Ca4Bi2O (space group I4/mmm), (100) surface, 11.8 Å film by r2SCAN → surface formation energy 0.96 J/m²
PbSn₂Si (space group P2₁/m), (010) surface, thickness t = 8.9 Å by PBEsol → surface formation energy 0.57 J/m²
NiAu (space group R-3m) by EAM (force field) → volume per atom 14.3 Å³/atom
AlInO₃ (space group P6₃/mmc), substitutional N on the O site (N(O)) (4-fold site), substitution level 1/18 by PBE+D3(BJ) (remark: doubtful: it includes the strain energy of another functional's geometry) → energy of substitution 5.06 eV
Fe₂BaP₂ (space group I4/mmm), (101) surface, thickness t = 7.2 Å by SevenNet-l3i5 (machine-learned potential) → surface formation energy 1.00 J/m²
Ta2WMoP4 (space group Cm), neutral P vacancy (next to 1 Mo, 2 Ta and 3 W), 24-atom cell, from the pure elements by LAK (remark: doubtful: it includes the strain energy of another functional's geometry) → energy of formation 3.27 eV
MoTaSe₄ (space group P6̄m2), substitutional Sb on the Ta site (Sb(Ta)), substitution level 1/4 by rev-vdW-DF2 → DOS near E_F (about ±0.4 eV) 0.263 states/eV per atom
SnGeO₄ (space group Cmmm), (100) surface, thickness t = 6.5 Å by PBE0@PBE → ionization energy 9.91 eV
AuNaSe (space group P6₃/mmc), (112̄0) surface, thickness t = 8.8 Å by HSE06 → electron affinity χ 2.85 eV
HfSiC2 (space group R3m), (11-20) surface, 9.9 Å film by PBE0@PBE → electron affinity χ 2.32 eV
VFeBr6 (space group R3), sheet, 1 layer by LDA (remark: not the ground state) → vacuum work function 5.97 eV
indium(III) bromide (space group C2/m), 2D sheet, 2 layers thick by r2SCAN+D3(BJ) → mean distance to the closest neighbouring atom 2.692 Å, out-of-plane distance between the outermost atoms 9.495 Å, average layer spacing d_avg 6.383 Å